Computed values

Crystal  Symmetry  Case  Theory  Result
SnCd3Te4  I-42m  -  hybrid DFT (HSE06)  theoretical direct band gap 2.031 eV
TiSn$_2$SSe$_5$  P3m1, No. 156  -  mBEEF  theoretical direct band gap 0.560 eV
zinc-blende SiGe  F-43m  +2.4% biaxial strain in the (111) plane  LC-ωPBE  theoretical direct band gap 7.135 eV; E$_{strained}$ − E$_{unstrained}$ 18.03 meV/atom; direction-averaged in-plane stress σ$_{ip}$ (positive for tension) 5.927 GPa
RbK₂TlCl₄  P2/m  -  AK13  theoretical direct band gap 6.312 eV
NaLiTeO$_4$  I-4, No. 82  -  SCAN0  theoretical direct band gap 6.076 eV
NaAcSbH  P-6m2  +1% uniaxial strain along [0001]  hybrid DFT (HSE06)  theoretical direct band gap 1.334 eV; E$_{strained}$ − E$_{unstrained}$ 0.595 meV/atom; tension-positive uniaxial stress 0.816 GPa
MgZnSn$_2$As$_4$  I-4, No. 82  on the lattice of MgCdSn2As4  hybrid DFT (HSE06)  theoretical direct band gap 0.609 eV
CsNaLiTaS$_4$  I-4, No. 82  at 4 GPa  hybrid DFT (HSE06)  theoretical direct band gap 3.624 eV